{"formula": "non-crystalline Al2O3 with 7.2 surface OH groups per square nanometer", "case": "reaction [C5H7O2]* + Mo(MeCp)(CO)2(NO) → [C5H7O2]Mo(MeCp)(CO)(NO)* + CO (Mo(MeCp)(CO)2(NO) = dicarbonyl(methylcyclopentadienyl)(nitrosyl)molybdenum) at a full inhibitor layer of acetylacetone (enol) (bound by Hacac + OH* → C5H7O2* + H2O; 3.6 per nm²), supercell area 1.11 nm², p_gas = 10 Pa", "xc": "transition-state theory on optB88-vdW//r2SCAN+rVV10", "remark": "not checked against measurements; an unconfirmed saddle; one patch of a glass that a learned potential made; the slab has a lower form; with estimated vibrations", "log10 of the net rate per site in s⁻¹, ignoring competing reactions (150 °C)": -12.4, "log10 of the net rate per site in s⁻¹, ignoring competing reactions (250 °C)": -10.6, "log10 of the net rate per site in s⁻¹, ignoring competing reactions (350 °C)": -9.3}
{"formula": "SiOCH model surface of methylated a-SiO2 (2.8 Si-CH3/nm², 1.4 OH/nm²)", "case": "reaction O-H* + Ru(cymene)(chd) → O-Ru(chd)(cymene·H)* (Ru(cymene)(chd) = (1,3-cyclohexadiene)(p-cymene)ruthenium) at a full inhibitor layer of bis(dimethylamino)dimethylsilane (bound by SiMe2(NMe2)2 + H* → SiC4H12N* + C2H7N; 0.7 per nm²), supercell area 1.45 nm², p_gas = 10 Pa", "xc": "transition-state theory on optB88-vdW//r2SCAN+rVV10", "remark": "not checked against measurements; an unconfirmed saddle; one patch of a glass that a learned potential made; the product can fall back, so it assumes a further step that takes 1 s; the slab may have a lower form; with estimated vibrations", "log10 of the net rate per site in s⁻¹, ignoring competing reactions (150 °C)": -15.8, "log10 of the net rate per site in s⁻¹, ignoring competing reactions (250 °C)": -15.9, "log10 of the net rate per site in s⁻¹, ignoring competing reactions (350 °C)": -15.9}
{"formula": "clean Ru(0001) surface", "case": "reaction RuO4 → RuO3* + O* at a full inhibitor layer of 1,3-dimethylimidazol-2-ylidene (bound by IMe → C5H7N2* + ½ H2; 3.8 per nm²), less one molecule per cell,, supercell area 1.57 nm², p_gas = 10 Pa", "xc": "transition-state theory on optB88-vdW//r2SCAN+rVV10", "remark": "not checked against measurements; a structure isn't fully relaxed; from a constrained structure, not a true saddle; its electronic state is in doubt; other bonds change too; with estimated vibrations", "log10 of the net rate per site in s⁻¹, ignoring competing reactions (150 °C)": 4.3, "log10 of the net rate per site in s⁻¹, ignoring competing reactions (250 °C)": 4.3, "log10 of the net rate per site in s⁻¹, ignoring competing reactions (350 °C)": 4.2}
{"formula": "amorphous Si3N4 with 4.3 NH2 and 4.3 NH per nm²", "case": "reaction [C2H3O2]* + Hf(OiPr)4 → OiPr* + [C2H3O2]Hf(OiPr)3 (Hf(OiPr)4 = tetraisopropoxohafnium) at a full inhibitor layer of acetic acid (bound by AcOH + NH2* → C2H3O2* + NH3; 4.3 per nm²), less one molecule per cell,, 1.16 nm² cell, gas at 10 Pa", "xc": "transition-state theory on r2SCAN+rVV10", "remark": "not checked against measurements; crowded by its periodic images; from a constrained structure, not a true saddle; its edge-sharing tetrahedra may be unusually reactive; one patch of a glass that a learned potential made; the slab has a lower form; with estimated vibrations", "log10 of the net rate per site in s⁻¹, ignoring competing reactions (150 °C)": -14.1, "log10 of the net rate per site in s⁻¹, ignoring competing reactions (250 °C)": -12.7, "log10 of the net rate per site in s⁻¹, ignoring competing reactions (350 °C)": -11.6}